{"compound": "rearranged form of fluorinated hexagonal La2O3(0001), with F, after adsorbing 1.7 HF per nm²", "system": "removal of one surface atom as H2O(g), 1.20 nm² cell", "method": "r2SCAN+rVV10", "remark": "not checked against measurements; a rebuilt layer, which a real surface needn't reach; an upper bound", "lowest removal energy found among the sites, with any ligands supplied by the surface [eV]": 1.47}
{"compound": "initially bare tetragonal SrTiO3(001), SrO-ended, after adsorbing 5.0 HCl per nm²", "system": "removal of one surface atom as SrCl2(g), 1.21 nm² cell", "method": "rev-vdW-DF2//r2SCAN+rVV10", "remark": "not checked against measurements; a rebuilt layer, which a real surface needn't reach; an upper bound", "lowest removal energy found among the sites, with any ligands supplied by the surface [eV]": 3.97}
{"compound": "HF/α-Al₂O₃(11̄02) adsorption system (8.2 molecules nm⁻², initially clean surface)", "system": "removal of one surface atom as H2O(g), cell area 1.22 nm²", "method": "rev-vdW-DF2//r2SCAN+rVV10", "remark": "not checked against measurements; an upper bound", "lowest removal energy found among the sites, with any ligands supplied by the surface [eV]": 2.60}
{"compound": "initially bare diamond(100), with symmetric dimers (2×1), after adsorbing 7.9 HCl per nm²", "system": "removal of one surface atom as CCl2(g), 1.01 nm² cell", "method": "RPBE//r2SCAN+rVV10", "remark": "not checked against measurements; an upper bound; r2SCAN+rVV10's magnetism here may be an artefact", "lowest removal energy found among the sites, with any ligands supplied by the surface [eV]": 7.80}
{"compound": "O-covered ZrN(100) at a coverage of 7.2 O atoms/nm², starting from the clean surface", "system": "removal of one surface atom as Zr(g), cell area 0.84 nm²", "method": "r2SCAN+rVV10", "remark": "not checked against measurements; a rebuilt layer, which a real surface needn't reach; an upper bound; the slab may be too thin", "lowest removal energy found among the sites, with any ligands supplied by the surface [eV]": 10.66}
{"compound": "H-adsorbed Nb(110) (θ = 13.0 H/nm², initially adsorbate-free surface)", "system": "removal of one surface atom as Nb(g), cell area 0.92 nm²", "method": "rev-vdW-DF2//r2SCAN+rVV10", "remark": "not checked against measurements; an upper bound", "lowest removal energy found among the sites, with any ligands supplied by the surface [eV]": 8.96}
{"compound": "MgO(100) slab with 11.4 HBr per nm² adsorbed on its originally bare surface", "system": "removal of one surface atom as MgBr2(g), cell area 1.41 nm²", "method": "r2SCAN+rVV10", "remark": "not checked against measurements; a rebuilt layer, which a real surface needn't reach; an upper bound", "lowest removal energy found among the sites, with any ligands supplied by the surface [eV]": 2.40}
{"compound": "4H-SiC(0001) with a full H monolayer on the surface Si atoms, after 3.1 nm⁻² of the H have been replaced by Cl", "system": "removal of one surface atom as SiCl(g), cell area 0.98 nm²", "method": "r2SCAN+rVV10", "remark": "not checked against measurements; an upper bound; on the hexagonally stacked one of this polytype's two terraces", "lowest removal energy found among the sites, with any ligands supplied by the surface [eV]": 9.50}
{"compound": "Cl-covered (7.7 per nm²) rearranged C54-TiSi₂(001), starting from the bare surface", "system": "removal of one surface atom as TiCl(g), cell area 1.57 nm²", "method": "r2SCAN+rVV10", "remark": "not checked against measurements; a rebuilt layer, which a real surface needn't reach; an upper bound", "lowest removal energy found among the sites, with any ligands supplied by the surface [eV]": 5.43}
{"compound": "Cl-adsorbed Au(100) (θ = 5.9 Cl/nm², initially adsorbate-free surface)", "system": "removal of one surface atom as AuCl3(g), cell area 1.34 nm²", "method": "rev-vdW-DF2//r2SCAN+rVV10", "remark": "not checked against measurements; an upper bound", "lowest removal energy found among the sites, with any ligands supplied by the surface [eV]": 4.19}
{"compound": "F-covered GaAs(110) at a coverage of 13.3 F atoms/nm², starting from the clean surface", "system": "removal of one surface atom as GaF3(g), cell area 1.35 nm²", "method": "r2SCAN+rVV10", "remark": "not checked against measurements; a rebuilt layer, which a real surface needn't reach; an upper bound", "lowest removal energy found among the sites, with any ligands supplied by the surface [eV]": 2.47}